First-principles data

Within GGA-PBEsol, the (10-10) surface of Ti6GeSi2 [P-62m] (17.8 Å film) is found to have a density of electronic states g(E) within roughly 0.2 eV on either side of the Fermi level of 0.867 states/eV per atom.

Within vdW-DF2, Sc3CoIn2 [P4/mmm, tetragonal] is found to have a density of electronic states g(E) within roughly 0.2 eV on either side of the Fermi level of 0.491 states/eV per atom, a DOS spin polarization near E_F of 2.69 % and a largest single-site spin moment (m_max) of 1.015 μ_B.

The (11-20) surface of BaGa [P6_3/mmc, hexagonal] (8.4 Å thick film) was studied in GGA-PBEsol (remark: doubtful), where its density of electronic states g(E) within roughly 0.2 eV on either side of the Fermi level equals 1.071 states/eV per atom.

Mg2Y3Ag [P4/mmm] was studied in HSE, where its density of electronic states g(E) within roughly 0.2 eV on either side of the Fermi level equals 0.739 states/eV per atom.